Simulation summary

DFT-PBEsol run on PtHg4Cu3 (Pmmm) finished: heat of formation = 0.08 eV atom⁻¹
PET-OMat-S (machine-learned potential) run on YOs2Si2 (I4/mmm) finished: heat of formation = -0.73 eV atom⁻¹
DFT-r2SCAN run on Pb8S4TeSe3, sheet finished: heat of formation = -0.55 eV atom⁻¹
PET-OMAD-S (machine-learned potential) run on La4Te2SeS5 (P1) finished: heat of formation = -1.55 eV atom⁻¹
PET-OMat-S (machine-learned potential) run on Ni8In (I4/mmm) finished: heat of formation = 0.00 eV atom⁻¹
AM05 run on Fe2Co2Pd4As3P (Fmm2) (remark: doubtful: it includes the strain energy of another functional's geometry) finished: heat of formation = -0.42 eV atom⁻¹
optB86b-vdW run on WAlN2 (P3m1) (remark: doubtful: it includes the strain energy of another functional's geometry) finished: heat of formation = -0.87 eV atom⁻¹
DFT-PBEsol run on Ca2Mg3InZn8 (P-4m2) finished: heat of formation = -0.18 eV atom⁻¹
DFT-PBEsol run on Ga2SbBi (I-42d) finished: heat of formation = -0.05 eV atom⁻¹
DFT-r2SCAN run on Au8Ag2InGa (C2/m) finished: heat of formation = -0.08 eV atom⁻¹
DFT-PBEsol run on Sn3TeSeS2 (P-1) finished: heat of formation = -0.35 eV atom⁻¹
DFT-PBEsol run on NbVMo2F12 (I4/mmm) (remark: not the ground state) finished: heat of formation = -2.44 eV atom⁻¹
DFT-HSE06 run on LaAuSi (P-6m2) (remark: doubtful: it includes the strain energy of another functional's geometry) finished: heat of formation = -0.91 eV atom⁻¹
SCAN+rVV10 run on Ti3Nb2Al2 (R-3m) finished: heat of formation = -0.25 eV atom⁻¹
DFT-PBEsol run on AuBiOS (Cmme) finished: heat of formation = -0.66 eV atom⁻¹
r²SCAN+SOC run on Ca2LaRh (Cmcm) (remark: doubtful: it includes the strain energy of another functional's geometry) finished: heat of formation = -0.41 eV atom⁻¹